{"compound": "La₄RhPtAu₂", "space_group": "P2/m", "method": "DFT-r2SCAN", "elastic stiffness C44 [GPa]": 32.1, "elastic stiffness C55 [GPa]": 31.8, "elastic stiffness C66 [GPa]": 25.3, "elastic stiffness C15 [GPa]": -10.6, "elastic stiffness C25 [GPa]": 11.1, "elastic stiffness C35 [GPa]": -0.1}
{"compound": "NaTlPuCl6", "space_group": "P-31c", "method": "r²SCAN+rVV10", "net magnetic moment μ [μ_B/atom]": 0.44}
{"compound": "Y₃Sc₂S₇", "space_group": "C2/m", "method": "DFT-r2SCAN", "elastic stiffness C46 [GPa]": 3.2}
{"compound": "NaU(SO₄)₂·H₂O", "space_group": "P3₂21", "method": "r²SCAN+U", "S 3p electron count per atom (filled states)": 1.2, "S 3p-band center vs. VBM (occupied states) [eV]": -9.64, "O 2p electron count per atom (filled states)": 4.7, "O 2p-band center vs. VBM (occupied states) [eV]": -6.27}
{"compound": "C₁₈H₁₈N₄O₁₀S₂", "space_group": "P-1", "method": "r²SCAN+rVV10", "convex hull distance ΔE_hull [meV/atom]": 325, "cohesive energy (E_coh) [eV per atom]": 4.82, "density [g/cm³]": 1.73}
{"compound": "Ti₄C₃N", "space_group": "Pm-3m", "method": "DFT-r2SCAN", "400–700 nm absorption cross section per volume of a sphere in water in the small-particle limit [μm²/μm³]": 11, "700–1350 nm absorption cross section per volume of a sphere in water in the small-particle limit [μm²/μm³]": 9.1}
{"compound": "CeVI₆", "space_group": "P-31m", "method": "r²SCAN+U+rVV10", "average Bader volume per Ce atom [Å3]": 20.3, "average Bader volume per V atom [Å3]": 12.9, "average Bader volume per I atom [Å3]": 47.8}
{"compound": "Cs₂RbAu₃", "space_group": "P4/mmm", "method": "r²SCAN shifted to the HSE06 gap+SOC", "calculated optical absorption onset relative to Eg [eV]": 0.73, "lowest photon energy with direct absorption coefficient α_dir ≥ 10 μm⁻¹ [eV]": 2.13, "coefficient of direct absorption for 589 nm light [per μm]": 9.2, "ideal solar conversion efficiency of a 0.5 micron thick PV cell without phonon-assisted absorption [%]": 13.7}